{"formula": "SrCa4O5", "sg": "C2/m", "xc": "HSE06", "calculated VBM–CBM gap [eV]": 5.17}
{"formula": "SnAg2TeS2", "sg": "No. 36", "xc": "r²SCAN+rVV10, harmonic", "lowest zone-centre optical mode frequency calculated with r2SCAN (negative if imaginary) [1/cm]": 19, "largest vibrational wavenumber at the Brillouin-zone centre (r2SCAN, LO shift omitted) [1/cm]": 355, "lowest r2SCAN vibrational frequency among modes that double the unit cell (negative for an imaginary mode) [1/cm]": 8, "max. imag. phonon freq. (r2SCAN, listed as negative, 0 if none) [1/cm]": 0, "maximum phonon wavenumber at the r2SCAN level [1/cm]": 372, "⟨ω_ph⟩ (r2SCAN) [1/cm]": 142}
{"formula": "ZnMg2O3(010) slab", "sg": "No. 71", "xc": "r2SCAN", "γ_surf [J m-2]": 1.01}
{"formula": "La6MnSn2S14", "sg": "P3", "xc": "HSE06", "calculated minimum direct band gap [eV]": 2.81}
{"formula": "Pt3CaGe", "sg": "No. 99", "xc": "G0W0 from r²SCAN", "inelastic lifetime τ of 2 eV electrons in the G0W0 approximation [fs]": 9.0, "electron inelastic mean free path λ at 2 eV in the G0W0 approximation [nm]": 5.5, "electron inelastic mean free path λ at 5 eV in the G0W0 approximation [nm]": 1.2, "G0W0 hole lifetime at 2 eV [fs]": 11.6, "inelastic scattering length of holes at 2 eV in the G0W0 approximation [nm]": 2.0}
{"formula": "Zn2Mg2TeSe3", "sg": "No. 5", "xc": "HSEsol, of the electrons alone, at long wavelengths", "birefringence": 0.022, "optical refractive index": 2.320}
{"formula": "SnPO5H", "sg": "No. 2", "xc": "r²SCANh", "calculated VBM–CBM gap [eV]": 5.16}
{"formula": "HoNaSe2", "sg": "No. 166", "xc": "r2SCAN", "heat of formation [eV atom⁻¹]": -2.00}
{"formula": "Bi2In3K3(110) slab", "sg": "No. 63", "xc": "r2SCAN", "work function φ [eV]": 3.08}
{"formula": "Zn3SeS2", "sg": "No. 9", "xc": "G0W0 from r²SCAN", "G₀W₀ valence-band complexity factor": 1.4, "m_h* (G0W0, lightest direction) [m0]": 0.51, "G0W0 hole effective mass along the heaviest direction [m0]": 0.96, "assured p-type complexity factor calculated with G0W0": 1.4, "assured hole DOS mass m_dh from single-shot GW [m0]": 0.91}
{"formula": "CdSbP", "sg": "No. 156", "xc": "r2SCAN", "second-largest principal plasma energy ħω_p as a fraction of the largest": 1, "solar absorptivity of a planar surface [%]": 28, "luminous transmittance in daylight (10 nm film) [%]": 19, "plasmonic figure of merit −ε′/ε″ at 633 nm": 0.81, "reflectivity at 633 nm [%]": 74, "reflectance difference between polarizations at 633 nm [points]": 5}
{"formula": "Co2Si3(10-11) slab", "sg": "No. 194", "case": "without spin polarization", "xc": "r2SCAN", "γ_surf [J m-2]": 1.86}
{"formula": "SrGe2O5", "sg": "Cmce", "case": "temperature: 300", "xc": "HSE06", "lattice thermal conductivity along the c axis at 300 K (BTE, HSE06) [W/m·K]": 1.26}
{"formula": "Ba2Ge3O8", "sg": "No. 12", "xc": "r2SCAN", "ρ_calc [g/cc]": 5.76, "energy above the lowest-energy combination of other phases [meV/atom]": 114, "energy of cohesion [eV atom⁻¹]": 5.20}
{"formula": "α-titanium monoxide(20-1) slab", "sg": "No. 12", "xc": "r2SCAN", "γ_surf [J m-2]": 1.39}
{"formula": "AuAsS", "sg": "No. 29", "xc": "rev-vdW-DF2", "calculated VBM–CBM gap [eV]": 0.28}
{"formula": "FeNi2SbO6", "sg": "No. 146", "xc": "r2SCAN", "bulk modulus B_0 [GPa]": 200}
{"formula": "InRh3Y2", "sg": "No. 164", "xc": "r2SCAN", "ρ_calc [g/cc]": 8.94, "energy above the lowest-energy combination of other phases [meV/atom]": 14, "energy of cohesion [eV atom⁻¹]": 5.31, "D(E_F) [per eV per atom]": 0.33}
{"formula": "Sc5O7", "sg": "C2/m", "xc": "PBEsol", "bulk modulus B_0 [GPa]": 192}
{"formula": "NbTaO5", "sg": "No. 62", "xc": "HSE06", "calculated VBM–CBM gap [eV]": 3.94}
{"formula": "In2Ba3P4", "sg": "No. 15", "xc": "HSE06", "lattice contribution to the thermal conductivity at 300 K, maximum over all directions (Boltzmann transport, HSE06) [W/m·K]": 1.37}
{"formula": "La2Hg3", "sg": "I4/mmm", "xc": "r2SCAN", "bulk modulus B_0 [GPa]": 57}
{"formula": "Ga3CuAs2Te2", "sg": "No. 115", "xc": "HSE06", "smallest HSE06 direct gap between the first and second conduction bands near the band edge (up to 5 eV) [eV]": 0.56}
{"formula": "CuGeAsS", "sg": "Pmn21", "xc": "HSE06", "calculated minimum direct band gap [eV]": 0.99}
{"formula": "GaLaSe2", "sg": "No. 6", "xc": "HSE06", "calculated minimum direct band gap [eV]": 1.72}
{"formula": "GaTi3C2(0001) slab", "sg": "No. 194", "xc": "r2SCAN", "γ_surf [J m-2]": 2.24}
{"formula": "Zn2TeO5", "sg": "No. 4", "xc": "r2SCAN", "calculated VBM–CBM gap [eV]": 1.55}
{"formula": "MgCd2ZnTe4", "sg": "I-4", "xc": "r²SCAN+rVV10, quasi-harmonic to first order", "r²SCAN mean coefficient of linear thermal expansion (CLTE) between 300 and 1000 K [10⁻⁶/K]": 6.2, "r2SCAN thermal pressure coefficient at 300 K [MPa/K]": 0.75, "Grüneisen γ (300 K, r²SCAN)": 0.62, "r2SCAN-calculated average linear thermal expansivity at T = 300 K [10⁻⁶/K]": 5.8, "linear thermal expansion coefficient along the a axis at 300 K (r2SCAN) [10⁻⁶/K]": 5.6, "α_b (300 K, r2SCAN) [10⁻⁶/K]": 5.6}
{"formula": "Co5CrTi6", "sg": "No. 65", "xc": "r2SCAN", "bulk modulus B_0 [GPa]": 161}
{"formula": "Ag2S3", "sg": "No. 43", "xc": "r2SCAN", "cell volume per atom [Å3/atom]": 23.6}
{"formula": "WLu6O12", "sg": "No. 148", "xc": "r2SCAN", "ρ_calc [g/cc]": 9.67, "energy above the lowest-energy combination of other phases [meV/atom]": -9, "energy of cohesion [eV atom⁻¹]": 7.13}
{"formula": "Cd4Te2SeS", "sg": "No. 121", "xc": "AMSET without the carriers' screening of phonons (r²SCAN's bands fitted to HSE06's, with spin-orbit coupling)", "ratio of POP to total scattering rate for electrons in the pristine crystal at T = 900 K [%]": 95, "ratio of the maximum n-type power factor along the best axis to the worst-axis power factor at the same carrier concentration (AMSET, 900 K)": 1.1, "peak n-type thermoelectric power factor S²σ at 900 K along the most favorable axis, from AMSET [μW/(cm K²)]": 4.9, "AMSET n-type conductivity at 900 K for n = 10¹⁹ cm⁻³ [S/cm]": 126, "μ_e (n = 10¹⁹ cm⁻³, 900 K, AMSET) [cm² V⁻¹ s⁻¹]": 79}